Simulation summary

Crystal & Symmetry & Method & net spin moment [μB/atom] \\
\hline
FeCo$_4$Pt & P6/mmm & LDA & 1.59 \\